Simulation summary

Hf3NiS6 in R3, neutral missing S atom / r2SCAN / change of the net moment by a vacancy 0.96 μB
cubic SrVO3 in Pm-3m, neutral O vacancy / r2SCAN / change of the net moment by a vacancy 2.03 μB
Ba4B11O20F in Cmc21, neutral O vacancy / r2SCAN / change of the net moment by a vacancy 0.00 μB
MnTaN in P4/nmm, neutral N vacancy / r2SCAN / change of the net moment by a vacancy 1.39 μB
Pt6Ni2CoTi3 in P4/mmm, neutral missing Ni atom / r2SCAN / change of the net moment by a vacancy 0.01 μB
YCa3S4 in Pmmm, neutral missing S atom / r2SCAN / change of the net moment by a vacancy 0.00 μB
Mg2Sr2Li2SiTe3 in P-3m1, neutral missing Te atom / r2SCAN / change of the net moment by a vacancy 0.00 μB
Cd3HgTeSe3 in R3m, neutral missing Cd atom / r2SCAN+rVV10 / change of the net moment by a vacancy 0.00 μB
Sr5Ge2Te2 in Cmce, neutral missing Te atom / r2SCANh / change of the net moment by a vacancy 0.00 μB
Ta2HfScBa4O12 in R-3m, neutral missing O atom / r2SCAN / change of the net moment by a vacancy 0.00 μB
TlHg5K9Te5 in P42/m, neutral missing Te atom / r2SCAN+rVV10 / change of the net moment by a vacancy 0.00 μB
Sn2Sr3Se5 in P-1, neutral missing Se atom / r2SCAN+rVV10 / change of the net moment by a vacancy 0.00 μB
Bi2Ba4Se in I-42d, neutral missing Se atom / r2SCAN / change of the net moment by a vacancy 0.00 μB
VAl2O4 in Pmma, neutral missing vanadium atom / r2SCAN+U / change of the net moment by a vacancy 1.02 μB
Sr23SiO24 in Cm, neutral missing Sr atom / r2SCAN / change of the net moment by a vacancy 0.00 μB
Zn2PtNi5 in I4/mmm, neutral missing Zn atom / r2SCAN / change of the net moment by a vacancy 0.81 μB